At the PBEsol on HSE06 geometries level, a Ni_{Sn} center in rutile O2Sn (charge -1, spin 3/2, about D2h symmetry, nucleus: Sn with 6 O at 2.06 to 2.07 Å, 5.74 Å from the atom with the most spin, mean of 8 alike) (remark: the ground state is unsure; the isotropic part lacks core polarization) shows an isotropic ¹¹⁹Sn hyperfine coupling constant A_iso of -1.32 MHz and an anisotropic part (A∥ − a)/2 of the ¹¹⁹Sn hyperfine interaction of -0.14 MHz.